{"formula": "Tl3TaO4", "sg": "P63, #173", "xc": "r2SCANh", "electronic permittivity": 3.70, "lowest optical vibration at Γ [cm⁻¹]": 23, "highest vibration at Γ, with the longitudinal shift [cm⁻¹]": 848}
{"formula": "Ba3La4O9", "sg": "R3, #146", "xc": "HSE", "electronic permittivity": 3.72, "lowest optical vibration at Γ [cm⁻¹]": 42, "highest vibration at Γ, with the longitudinal shift [cm⁻¹]": 601}